First-principles data

Ti3N2O3 in Cmc21
functional: MACE-MPA-0 (machine-learned potential)
V/N: 12 Å³/atom

Ti4CN3 in Cmmm, under uniaxial strain of -0.8% in the [001] direction
functional: GFN1-xTB (tight binding)
E_strain: 0.502 meV/atom
uniaxial stress σ (positive in tension): -2.424 GPa